* Hf2Zr2C3O (R-3m, #166): r²SCAN volume 12.6 Å³/atom
* Y5Ge3(11-22) (P63/mcm, #193): r²SCAN work function 3.24 eV